First-principles data

LDA gives an isolated sheet of TiHfSe4 (uniaxially strained by +2% along a shortest lattice vector) a work function φ of 5.6 eV. AM05 predicts that a sheet of ZrSnSe4 has a work function φ of 5.9 eV. r²SCAN gives an isolated sheet of copper(II) telluride (CuTe) a work function φ of 4.5 eV. GGA-PBE predicts that an isolated sheet of GaNaSSe (cell parameters taken from InGaSSe) (remark: doubtful) has a work function φ of 7.4 eV. r²SCAN predicts that an isolated sheet of palladium dibromide (PdBr2) has a work function φ of 5.6 eV. GGA-PBEsol predicts that a sheet of CrAsS4 (+0.75% biaxial strain in its plane) (remark: not the ground state) has a work function φ of 5.8 eV. GGA-PBEsol gives a sheet of Ti3SnSe8 (remark: doubtful) a work function φ of 5.4 eV. PW91 gives an isolated sheet of V2Se3S (remark: doubtful) a work function φ of 5.1 eV. SCAN predicts that an isolated sheet of TaSnTiTe6 (remark: doubtful) has a work function φ of 5.1 eV. LDA predicts that a sheet of AlSb (remark: doubtful) has a work function φ of 4.5 eV. rev-vdW-DF2 predicts that an isolated sheet of Cd2SeTe has a work function φ of 5.1 eV. r²SCAN gives an isolated sheet of TiHfTe4 (remark: doubtful) a work function φ of 4.9 eV.